Compound & Space group & Functional & Bulk elastic modulus [GPa] \\
\hline
TiTa4Re5 & P4/mmm & PET-OMat-S (machine-learned potential) & 264 \\
Cd$_{7}$MnSeTe$_{7}$ & Pmm2 & SevenNet-0 (machine-learned potential) & 35 \\
Cu$_{6}$LuS$_{8}$ & Fm$\bar{3}$m & SevenNet-l3i5 (machine-learned potential) & 73 \\
Zr$_{2}$LaMg$_{3}$ & P4/mmm & PBEsol & 55 \\
InAuSTe & R3m & PET-OMat-S (machine-learned potential) & 46 \\
Ru$_{2}$LaSrGe$_{2}$ & P4mm & MACE-MPA-0 (machine-learned potential) & 53 \\
ordered Hg$_{0.5}$Mg$_{0.5}$S$_{0.75}$Te$_{0.25}$ & P4mm & PET-OMat-S (machine-learned potential) & 46 \\
AgCoBa$_{2}$N & P4/mmm & BEEF-vdW & 53 \\